Simulation summary

With HISS, we obtain for Sn_In + H near the interface of amorphous HfO2 on amorphous In2O3 (in the amorphous In2O3, 3.0 Å away from interface 1) (remark: one site in one model; includes a wider rearrangement of the stack; not checked against measurements) a binding energy (positive if bound) relative to a free H atom (charge +3 before and after) of 3.63 eV, a binding energy (positive if bound) relative to a free H atom (charge +2 before and after) of 5.61 eV, a binding energy (positive if bound) relative to a free H atom (Fermi level at the VBM of amorphous In2O3) of 6.12 eV and a binding energy (positive if bound) relative to a free H atom (Fermi level at mid-gap of amorphous In2O3) of 4.64 eV.
Calculations on O vacancy with added H near the amorphous Al2O3/amorphous InGaZnO4 interface (in the amorphous InGaZnO4, 2.4 Å away from interface 1) with HISS (remark: one site in one model; a nearby site is lower; a lower state of another sort isn't counted; a lower structure may be missing; the passivant doesn't stay bonded at the defect; its depth differs with its charge; not checked against measurements) yield a binding energy (positive if bound) relative to a free H atom (charge +2 before and after) of 1.40 eV.
With HISS, we obtain for an O vacancy with added H near the interface of La-doped HfO2/SiO2 on Si(001) (0.2 Å into the amorphous HfO2 from interface 2, the first interface of SiO2 with HfO2) (remark: one site in one model; includes a wider rearrangement of the stack; a lower structure may be missing; the passivant doesn't stay bonded at the defect; its depth differs with its charge; not checked against measurements) a binding energy (positive if bound) relative to a free H atom (Fermi level at the VBM of Si) of 2.52 eV and a binding energy (positive if bound) relative to a free H atom (Fermi level at mid-gap of Si) of 1.82 eV.
Calculations on W on In's site with added H near the interface of amorphous HfO2 on amorphous In3GaZn2O8 (6.6 Å into the amorphous In3GaZn2O8 from interface 1) with HSE (remark: one site in one model; not checked against measurements) yield a binding energy (positive if bound) relative to a free H atom (charge +3 before and after) of 2.53 eV, a binding energy (positive if bound) relative to a free H atom (Fermi level at the VBM of amorphous In3GaZn2O8) of 4.91 eV, a binding energy (positive if bound) relative to a free H atom (Fermi level at mid-gap of amorphous In3GaZn2O8) of 3.78 eV and a binding energy (positive if bound) relative to a free H atom (Fermi level at the CBM of amorphous In3GaZn2O8) of 2.65 eV.
With HISS, we obtain for a Si dangling bond (backed by three O) with added H near the interface of SiO2 on the polar faces of 4H-SiC (4.6 Å into the amorphous SiO2 from interface 1, the Si face, (0001), of 4H-SiC against SiO2) (remark: one site in one model; a lower structure may be missing; the same calculation in HSE06 missed its lab check) a binding energy (positive if bound) relative to a free H atom (charge 0 before and after) of 4.31 eV, a binding energy (positive if bound) relative to a free H atom (Fermi level at the VBM of 4H-SiC) of 1.90 eV, a binding energy (positive if bound) relative to a free H atom (Fermi level at mid-gap of 4H-SiC) of 3.74 eV and a binding energy (positive if bound) relative to a free H atom (Fermi level at the CBM of 4H-SiC) of 4.27 eV.
With HISS, we obtain for V_O with added H near the a-SiO2/a-InGaZnO4 interface (model 2) (in the amorphous InGaZnO4, 6.4 Å away from interface 2) (remark: one site in one model; includes a wider rearrangement of the stack; a lower structure may be missing; the passivant doesn't stay bonded at the defect; not checked against measurements) a binding energy (positive if bound) relative to a free H atom (Fermi level at the VBM of amorphous InGaZnO4) of 5.98 eV, a binding energy (positive if bound) relative to a free H atom (Fermi level at mid-gap of amorphous InGaZnO4) of 4.21 eV and a binding energy (positive if bound) relative to a free H atom (Fermi level at the CBM of amorphous InGaZnO4) of 2.43 eV.
With r²SCAN, we obtain for the H-decorated N dangling bond at an Si–N–Si site close to the Si2N2O-on-Si(001) interface (in the amorphous Si2N2O, 3.2 Å away from interface 2) (remark: one site in one model; a lower structure may be missing; not checked against measurements) a binding energy (positive if bound) relative to a free H atom (Fermi level at the VBM of Si) of 4.70 eV, a binding energy (positive if bound) relative to a free H atom (Fermi level at mid-gap of Si) of 4.32 eV and a binding energy (positive if bound) relative to a free H atom (Fermi level at the CBM of Si) of 3.94 eV.
With r2SCAN+rVV10, we obtain for a Se vacancy with added H near the interface of amorphous HfO2 on monolayer WSe2 (interface 1, 1.6 Å deep in the monolayer WSe2) (remark: one site in one model; the passivant doesn't stay bonded at the defect; its depth differs with its charge; not checked against measurements) a binding energy (positive if bound) relative to a free H atom (Fermi level at the VBM of monolayer WSe2) of 2.97 eV.
With HSE, we obtain for a Si dangling bond (backed by three Si, a centre of the Pb family) with added H near the interface of SiO2/Si(110) interface (0.9 Å deep in Si, measured from interface 2) (remark: one site in one model; a lower structure may be missing; this method missed its lab check) a binding energy (positive if bound) relative to a free H atom (charge 0 before and after) of 3.30 eV, a binding energy (positive if bound) relative to a free H atom (Fermi level at the VBM of Si) of 3.14 eV, a binding energy (positive if bound) relative to a free H atom (Fermi level at mid-gap of Si) of 3.30 eV and a binding energy (positive if bound) relative to a free H atom (Fermi level at the CBM of Si) of 3.30 eV.
Calculations on Ge on In's site with added H near the interface of amorphous Al2O3 on amorphous In3GaZn2O8 (2.3 Å into the amorphous In3GaZn2O8 from interface 1) with r²SCAN (remark: one site in one model; not checked against measurements) yield a binding energy (positive if bound) relative to a free H atom (Fermi level at the VBM of amorphous In3GaZn2O8) of 4.80 eV, a binding energy (positive if bound) relative to a free H atom (Fermi level at mid-gap of amorphous In3GaZn2O8) of 4.21 eV and a binding energy (positive if bound) relative to a free H atom (Fermi level at the CBM of amorphous In3GaZn2O8) of 3.62 eV.
With r²SCAN, we obtain for O vacancy with added H near the amorphous HfO2/amorphous InGa3Zn2O8 interface (in the amorphous HfO2, 0.1 Å away from interface 2) (remark: one site in one model; not checked against measurements) a binding energy (positive if bound) relative to a free H atom (charge +1 before and after) of 2.82 eV.
With r²SCAN, we obtain for an N dangling bond (backed by two Si) with added H near the interface of SiO2 on Si3N4 (in the amorphous Si3N4, 6.0 Å away from interface 2) (remark: one site in one model; a lower structure may be missing; not checked against measurements) a binding energy (positive if bound) relative to a free H atom (charge 0 before and after) of 4.83 eV, a binding energy (positive if bound) relative to a free H atom (Fermi level at the VBM of amorphous Si3N4) of 4.83 eV, a binding energy (positive if bound) relative to a free H atom (Fermi level at mid-gap of amorphous Si3N4) of 3.85 eV and a binding energy (positive if bound) relative to a free H atom (Fermi level at the CBM of amorphous Si3N4) of 2.08 eV.
Calculations on an O vacancy with added H near the interface of HfO2/SiO2 on Si0.75Ge0.25(001) strained to Si (in amorphous SiO2, 0.1 Å from interface 1, where SiO2 meets the top (001) surface of Si0.75Ge0.25) with r²SCAN (remark: one site in one model; not checked against measurements) yield a binding energy (positive if bound) relative to a free H atom (charge 0 before and after) of 1.46 eV, a binding energy (positive if bound) relative to a free H atom (charge -1 before and after) of 3.60 eV, a binding energy (positive if bound) relative to a free H atom (Fermi level at the VBM of Si0.75Ge0.25) of 1.88 eV, a binding energy (positive if bound) relative to a free H atom (Fermi level at mid-gap of Si0.75Ge0.25) of 1.59 eV and a binding energy (positive if bound) relative to a free H atom (Fermi level at the CBM of Si0.75Ge0.25) of 1.68 eV.
With r²SCAN, we obtain for Al_Zn + H near the interface of amorphous HfO2 on amorphous InGaZn4O7 (in the amorphous InGaZn4O7, 0.1 Å away from interface 1) (remark: one site in one model; not checked against measurements) a binding energy (positive if bound) relative to a free H atom (Fermi level at the VBM of amorphous InGaZn4O7) of 4.44 eV, a binding energy (positive if bound) relative to a free H atom (Fermi level at mid-gap of amorphous InGaZn4O7) of 3.78 eV and a binding energy (positive if bound) relative to a free H atom (Fermi level at the CBM of amorphous InGaZn4O7) of 3.12 eV.
Calculations on an In dangling bond (backed by two P and one O) with added H near the interface of Al2O3 on In-terminated InP(001) (interface 1 (cation-terminated upper (001) face of InP under Al2O3), 0.4 Å into InP) with HSE (remark: one site in one model; a lower structure may be missing; not checked against measurements) yield a binding energy (positive if bound) relative to a free H atom (charge 0 before and after) of 2.76 eV and a binding energy (positive if bound) relative to a free H atom (Fermi level at the CBM of InP) of 2.76 eV.
With HISS, we obtain for O vacancy with added H near the amorphous Al2O3/amorphous InGa3Zn2O8 interface (in the amorphous Al2O3, 1.2 Å away from interface 1) (remark: one site in one model; includes a wider rearrangement of the stack; not checked against measurements) a binding energy (positive if bound) relative to a free H atom (charge +1 before and after) of 3.50 eV.